1. Cs$_2$FeGe$_2$O$_6$ (space group C222$_1$): PBE+U total magnetic moment per atom 0.36 Bohr magnetons per atom
2. MoNiSi (space group F$\bar{4}$3m): r2SCAN meta-GGA total magnetic moment per atom 0.63 Bohr magnetons per atom
3. NbWTiVO$_8$ (space group Cm): HSEsol total magnetic moment per atom 0.13 Bohr magnetons per atom
4. MgCr$_2$Si$_2$O$_8$ (space group P$\bar{3}$c1): r2SCAN meta-GGA total magnetic moment per atom 0.46 Bohr magnetons per atom
5. hexagonal FeTe (space group P63/mmc): WC total magnetic moment per atom 0.87 Bohr magnetons per atom
6. nickel monoaluminide (space group Pm$\bar{3}$m), with the lattice vectors of PdAl: PW91 total magnetic moment per atom 0.00 Bohr magnetons per atom
7. V3O2F4 (space group Pmn21), on the lattice of Mn3O2F4: DFT (PBE) total magnetic moment per atom 0.78 Bohr magnetons per atom
8. Ir2Co3 (space group Immm), -1.5% biaxial strain in the (001) plane: r2SCAN meta-GGA total magnetic moment per atom 1.23 Bohr magnetons per atom